Computed values

compound, symmetry, system, method, remark, "Mn site moment, m(Mn) [μB]"
Ta5N6, "P6_3/mcm, #193", manganese-for-nitrogen substitution, optB86b-vdW on r2SCAN geometries, a structure wasn't relaxed in its final electronic state, 0.32
titanium silicon carbide, "P6_3/mmc, #194", "manganese-for-titanium substitution, lowest-energy inequivalent site", RPBE on r2SCAN geometries, -, 2.19